DFT results

We ran DFT-r2SCAN on the (001) surface of IrAsTe (P213) (12.3 Å film) and found that its surface energy per unit area is 1.1 J/m2.
We ran HSE06+D3 on a two-dimensional (2D) nanosheet of Zr₃S₃Se₂Te (Cm) (1 layer) and found that its theoretical bandgap is 0.7 eV.
When the (010) surface of Ti2TaAl3 (Cmmm) (11.9 Å film) is calculated with HISS, the theoretical bandgap is 0.0 eV.
We ran DFT-HSE06 on GaAuBa₄ (P4/mmm) and found that its density of electronic states g(E) within roughly 0.4 eV on either side of the Fermi level is 0.857 states/eV per atom.
When a neutral Mn-on-Rh antisite (8-fold site) in Ti2MnRh2CuGa2 (P-4m2) (32-atom cell) is calculated with DFT-r2SCAN, the average outward movement of the atoms coordinating the defect site is -0.067 Å and the maximum host-atom displacement is 0.073 Å.
When an Ir_Ru center in RuCaSr₂O₆ (P2₁/c) (1 in 4) is calculated with DFT-HSE06, the density of electronic states g(E) within roughly 0.4 eV on either side of the Fermi level is 0.018 states/eV per atom, the total magnetization of the cell is 9 Bohr magnetons and the largest single-site spin moment (m_max) is 1.454 Bohr magnetons.
We ran DFT-r2SCAN on the (101̄0) face of Zn₃Ni₂PtZr₃ (P6̄2m) (6.0 Å film) and found that its density of electronic states g(E) within roughly 0.2 eV on either side of the Fermi level is 0.932 states/eV per atom.
When Se substituting for P (site 2 of 2) in In8N3P2As3 (Pm) (1 in 4) is calculated with DFT-r2SCAN, the a is 6.913 Å, the b-axis length is 3.998 Å, the c-axis length is 13.34 Å, the mean dopant–neighbour distance over the 4 closest atoms is 2.715 Å and the volume change per atom is 1.043 %.
We ran r2SCAN+rVV10 on the (101̄0) face of Zn₂Sc (P6₃/mmc) (13.5 Å film) and found that its density of electronic states g(E) within roughly 0.2 eV on either side of the Fermi level is 0.780 states/eV per atom.
When an I_Se center (site 1 of 3) in Hg₂Cd₄S₃Se₃ (Pmm2) (1 in 6) is calculated with DFT-PBEsol, the substitution energy E_sub is 0.8 eV.
When a V_Cs× center (site 2 of 2) in Cs₃As₂Cl₉ (P3̄m1) (28-atom cell, from the pure elements) is calculated with DFT-HSE06 (remark: doubtful: it includes the strain energy of another functional's geometry), the formation energy E_f is 4.8 eV.
When NaFr₂AsBr₆ (Fm3̄m) is calculated with GAM, the orientationally averaged effective hole mass (harmonic average) is 1.922 m0.